Calculated properties

| Crystal | Space group | Theory | Remark | Formation energy [eV/atom] |
|---|---|---|---|---|
| LaMnSi | #129 | MACE-MPA-0 (machine-learned potential) | - | -0.54 |
| RhCo3Ag3Cu | P-4m2 | DFT-LDA | doubtful: it includes the strain energy of another functional's geometry | 0.37 |
| SrCoPdO6 | #163 | BEEF-vdW | - | -1.08 |
| ScRhNiSn | #216 | RPA@r²SCAN | - | -0.73 |
| FeCo2Pd | #156 | r²SCAN | - | 0.06 |
| IrAlO4 | I41md | r²SCAN | - | -1.90 |
| CuSnGeO5 | #15 | DFT-LDA | doubtful: it includes the strain energy of another functional's geometry | -1.59 |
| Be2Zn3Te5 | #160 | PET-MAD-S 1.6+D3(BJ) (machine-learned potential) | - | -0.50 |
| LaNiRuAl2 | #129 | r²SCAN | - | -0.54 |
| HfTiZn4Al6 | #121 | HSE | - | -0.11 |
| Nb3MoAl2C2 | #156 | HSE | - | -0.56 |
| ZrNbGa4 | #191 | r²SCAN-L | doubtful: it includes the strain energy of another functional's geometry | -0.22 |